Computed values

## tantalum(III) nitride (TaN) [P-62m], biaxially strained by +1% in the (0001) plane
DFT-PBEsol results
lattice strain perpendicular to the (0001) planes: -0.458 %

## α-anhydrous magnesium chloride [R-3m], biaxially strained by +1% in the (0001) plane
PBE+D3(BJ) results
lattice strain perpendicular to the (0001) planes: -0.636 %

## In6As5N [P31m], -1.2% biaxial strain in the (0001) plane
DFT (r2SCAN) results
lattice strain perpendicular to the (0001) planes: 0.697 %

## Mn2NiAuSb2 [R3m], +1% biaxial strain in the (0001) plane
DFT-PBE results
lattice strain perpendicular to the (0001) planes: -0.882 %

## NbWS4 [P-6m2], biaxially strained by +1.5% in the (0001) plane
PBE+D3(BJ) results
lattice strain perpendicular to the (0001) planes: -0.329 %

## InAlO3 [R3c], biaxially strained by +1.5% in the (0001) plane
DFT-PBEsol results
lattice strain perpendicular to the (0001) planes: -1.075 %

## ZrPt2Se6 [P-3m1], biaxially strained by -2.4% in the (0001) plane
rev-vdW-DF2 results
lattice strain perpendicular to the (0001) planes: 2.881 %

## TaNbN2 [P-6], biaxially strained by -0.8% in the (0001) plane
DFT-PBE results
lattice strain perpendicular to the (0001) planes: 0.412 %

## WCu [R-3m], -0.75% biaxial strain in the (0001) plane
DFT-PBEsol results
lattice strain perpendicular to the (0001) planes: 0.398 %

## BaSrLaRuO6 [R3], biaxially strained by -3% in the (0001) plane
DFT-PBE results
lattice strain perpendicular to the (0001) planes: 6.412 %

## Mg2CdZn5O8 [R3m], biaxially strained by +0.75% in the (0001) plane
DFT-PBE results
lattice strain perpendicular to the (0001) planes: -0.538 %

## LaCo3B4O12 [R32], biaxially strained by +2% in the (0001) plane
DFT-PBEsol results
lattice strain perpendicular to the (0001) planes: -2.259 %

## PbSnP2 [R3m], biaxially strained by +4.5% in the (0001) plane
PBE+D3(BJ) results
lattice strain perpendicular to the (0001) planes: -2.365 %

## HgZn3Se2Te2 [P3m1], +3% biaxial strain in the (0001) plane
DFT-PBE results
lattice strain perpendicular to the (0001) planes: -1.819 %

## Mg6ZnS7 [R-3m], -1.5% biaxial strain in the (0001) plane
DFT-PBE results
lattice strain perpendicular to the (0001) planes: 0.811 %

## Ti2Ni2AlSb [R3m], biaxially strained by -1.6% in the (0001) plane
DFT-PBEsol results
lattice strain perpendicular to the (0001) planes: 1.189 %